DD-PBE0 on HSE06 geometries predicts that an O self-interstitial in rock-salt magnesium oxide (charge -1, spin 1/2, about D3d symmetry, nucleus: Mg with 6 O at 1.85 to 2.25 Å, 1.85 Å from the atom with the most spin, mean of 6 alike) (remark: this charge is never the stable one) has a CQ(²⁵Mg) of -18.6 MHz and a spin density integrated over the atom's Voronoi cell of -0.003 electrons.